Calculated properties

[HSE06 on r2SCAN geometries] glassy InGaZnO4, interstitial H (charge 0; as H on metal; nearest metals Zn at 1.7 Å, Zn at 1.8 Å, In at 2.4 Å, Zn at 2.5 Å and In at 3.2 Å) (remark: not checked against measurements; a learned potential made the glass; this form is never the stable one in HSE06): square root of the second central moment of the full EPR spectrum due to In, Ga and H hyperfine interactions = 21.6 mT, standard deviation of the complete electron paramagnetic resonance line shape from hyperfine coupling to all indium, gallium and hydrogen nuclei but the single largest contributor = 15.7 mT, fractional spin participation ratio in a supercell of approximately 170 atoms = 0.039